{"formula": "Hf₂S₆Zr", "sg": "R3̄, #148", "xc": "HSE06@PBE", "computed band gap [eV]": 1.72}
{"formula": "Al₂NbNi", "sg": "Fm3̄m, #225", "case": "at 4.5 GPa", "xc": "RPBE", "computed band gap [eV]": 0.00}